Calculations on Zr4TaC5 (I4/m) with DFT-r2SCAN yield a V/N of 12.6 Å^3/atom.